{"formula": "reduced-density amorphous InGaZnO4 (ρ = 5.53 g cm⁻³)", "case": "Ga atom (bonded to 4 O; 3.87 Å from the defect) at interstitial H (charge -1; as H on metal; nearest metals Ga at 1.6 Å, In at 2.5 Å, In at 2.5 Å, Zn at 2.6 Å and Ga at 2.6 Å)", "xc": "r2SCAN", "remark": "such values missed their lab check; a learned potential made the glass; usually not the lowest form at this charge", "quadrupole coupling C_Q of ⁷¹Ga [MHz]": 20.2, "field-gradient asymmetry η": 0.73}